DFT results

monoclinic GeC5Si2(010) surface [No. 8], 6.0 Å film
functional: HSE06@PBE
calculated min. direct gap: 1.283 eV

monoclinic BiSbSeTe2 [No. 10], 2D slab, 1 layer
functional: MS2
calculated min. direct gap: 1.073 eV

2H-carborundum(10-10) surface, 10.7 Å film, hydrogen-capped
functional: r2SCAN
calculated min. direct gap: 3.497 eV
experimental value: bulk SiC (3C, F-43m): smallest direct gap 6.0 eV (298 K)

trigonal PtHfSe3Te [No. 156], Y incorporated on the Hf sublattice (YHf), 1 in 4
functional: PBE
density of states within about 0.4 eV of the Fermi energy: 0.158 states/eV per atom

rhombohedral silver chromium diselenide (AgCrSe2) [No. 160], Cl incorporated on the Se sublattice (ClSe) (6-fold site), 1 in 14
functional: PBE
total spin moment per cell: 22 Bohr magnetons
maximum spin magnetic moment on a single atom: 3.092 Bohr magnetons

BiSbTe3, neutral Te on the Sb site (TeSb) in a sheet, 20-atom cell, from the pure elements
functional: PBEsol
remark: doubtful: it includes the strain energy of another functional's geometry
formation energy E_f: 0.94 eV

cubic magnesium monoxide (MgO) [No. 216], (110)-oriented surface, 16.3 Å film
functional: MS2
calculated bandgap: 3.20 eV
experimental value: bulk MgO (Fm-3m): band gap 7.8 eV (direct)

HfTaTe4 [P2/m], I substituting for Te (next to 1 Hf and 2 Ta), 12.5% I
functional: rev-vdW-DF2
lattice parameter a: 6.634 Å
b lattice parameter: 3.805 Å
c-axis lattice parameter: 6.817 Å
average nearest-neighbor distance at the 3-coordinate dopant site: 2.965 Å
relative variation of the volume per atom: 2.192 %

BiP2V3C6, sheet
functional: r2SCAN
remark: doubtful
ionization energy: 5.99 eV

tetragonal Ni2FeMn [No. 123], Co incorporated on the Mn sublattice (CoMn), 25% Co
functional: PBE
remark: doubtful
density of states within about 0.4 eV of the Fermi energy: 0.997 states/eV per atom
spin polarisation of the electronic states near the Fermi level: -25.77 %
maximum spin magnetic moment on a single atom: 3.308 Bohr magnetons

CaF2-type cobalt disilicide, Pd incorporated on the Co sublattice (PdCo), 1 in 8
functional: PBE
density of states within about 0.4 eV of the Fermi energy: 0.321 states/eV per atom

rhombohedral NiMnTe2 [No. 166]
functional: PBEsol
density of states within about 0.2 eV of the Fermi energy: 0.527 states/eV per atom
⟨v_F⟩: 4.511 10⁵ m/s
spin polarisation of the electronic states near the Fermi level: 19.45 %
maximum spin magnetic moment on a single atom: 3.777 Bohr magnetons